First-principles data

formula; case; method; remark; stable charge with the Fermi level at the VBM of 4H-SiC [e]; stable charge with the Fermi level at the CBM of 4H-SiC [e]
C interstitial near the 4H-SiC(11-20)/nitrided SiO2 interface; 0.9 Å from interface 2 on the amorphous SiO2 side, 1 N neighbours at q = +2, 1 H, 1 O and 2 Si neighbours at q = -2; HISS; "one site in one model; shallow levels aren't counted; the defect moves or rebonds away from this site"; 2; -1
interstitial C near the interface of Al2O3 on 4H-SiC(0001); 2.8 Å into the amorphous Al2O3 from interface 1, the Si face, (0001), of 4H-SiC against Al2O3, bonded to 1 Al + 2 O at charge +2, bonded to 2 Al + 1 H + 1 O at charge -2; HISS; "one site in one model; shallow levels aren't counted; its rebonding leaves an atom further out short of a bond; the defect moves or rebonds away from this site; its depth differs with its charge"; 2; -2